Computed values

Within HISS, an O vacancy with added 2 F near the interface of SiO2 on the polar faces of 4H-SiC (5.0 Å into a-SiO₂ from interface 1 (a-SiO₂ on Si-face (0001) 4H-SiC)) (remark: one site in one model; shallow levels aren't counted) is found to have a thermodynamically stable charge state over the entire 4H-SiC band gap of 0.00 e.